Calculated properties

LaY₄Sc₂ (P1) / DFT (r2SCAN) / 3d-projected electron count per Sc site in the occupied bands: 1.7 / occupied Sc 3d band center relative to the Fermi level: -0.75 eV
Sc₆SnGe₂Se₃ (C2/m) / DFT (r2SCAN) / 3d-projected electron count per Sc site in the occupied bands: 1.8 / occupied Sc 3d band center relative to the Fermi level: -2.33 eV / 5s-projected electron count per Sn site in the occupied bands: 1.4 / occupied Sn 5s band center relative to the Fermi level: -7.31 eV / 5p-projected electron count per Sn site in the occupied bands: 3.3 / occupied Sn 5p band center relative to the Fermi level: -1.72 eV
CrMn₄Ga (C2/m) / DFT (r2SCAN) / 3d-projected electron count per Cr site in the occupied bands: 5.0 / occupied Cr 3d band center relative to the Fermi level: -2.67 eV / 3d-projected electron count per Mn site in the occupied bands: 5.6 / occupied Mn 3d band center relative to the Fermi level: -3.54 eV / 4s-projected electron count per Ga site in the occupied bands: 1.4 / occupied Ga 4s band center relative to the Fermi level: -7.19 eV
RbYSi2O6 (C2/c) / DFT (r2SCAN) / 2p-projected electron count per O site in the occupied bands: 5.1 / VBM-referenced center of mass of the occupied O 2p partial DOS: -2.20 eV
Ba2FeV2O8(OH) (P21/m) / r2SCAN+U / 5p-projected electron count per Ba site in the occupied bands: 5.9 / VBM-referenced center of mass of the occupied Ba 5p partial DOS: -9.94 eV / 3d-projected electron count per Fe site in the occupied bands: 5.6 / VBM-referenced center of mass of the occupied Fe 3d partial DOS: -5.57 eV / 3d-projected electron count per V site in the occupied bands: 3.0 / VBM-referenced center of mass of the occupied V 3d partial DOS: -2.79 eV
Ba₂Ru₃O₉ (I23) / DFT (r2SCAN) / 5p-projected electron count per Ba site in the occupied bands: 5.9 / occupied Ba 5p band center relative to the Fermi level: -11.89 eV / 4d-projected electron count per Ru site in the occupied bands: 5.7 / occupied Ru 4d band center relative to the Fermi level: -4.40 eV / 2p-projected electron count per O site in the occupied bands: 4.9 / occupied O 2p band center relative to the Fermi level: -3.84 eV
KMnGa2(PO4)3·2H2O (C2/c) / r2SCAN+U / 4p-projected electron count per Ga site in the occupied bands: 0.8 / VBM-referenced center of mass of the occupied Ga 4p partial DOS: -6.33 eV / 1s-projected electron count per H site in the occupied bands: 0.4 / VBM-referenced center of mass of the occupied H 1s partial DOS: -7.91 eV / 3p-projected electron count per P site in the occupied bands: 1.1 / VBM-referenced center of mass of the occupied P 3p partial DOS: -6.24 eV
C₂H₃N₃OS (P1̄) / r2SCAN+rVV10 / 2p-projected electron count per C site in the occupied bands: 2.0 / VBM-referenced center of mass of the occupied C 2p partial DOS: -6.67 eV / 1s-projected electron count per H site in the occupied bands: 0.5 / VBM-referenced center of mass of the occupied H 1s partial DOS: -8.69 eV / 2p-projected electron count per O site in the occupied bands: 4.7 / VBM-referenced center of mass of the occupied O 2p partial DOS: -4.18 eV